Computed values

compound & symmetry & theory & result \\
\hline
Li4Sc5Pd4 & I4/mmm & GGA-PBE & magnetic moment 0.0 μB per atom \\
Cs4PdBi4 & I-42m & a learned potential, which relaxed it where DFT didn't & volume, as a learned potential alone relaxes it 47.76 Å³ per atom; formation energy, as a learned potential alone relaxes it -0.230 eV per atom; energy above rivals, as a learned potential alone relaxes it 253 meV per atom \\
Pr4CoIr3O14 & R-3m & r²SCAN+U & bulk modulus 179 GPa \\
Fe3CrO6 & R-3 & r2SCAN meta-GGA & calculated band gap 0.9 eV \\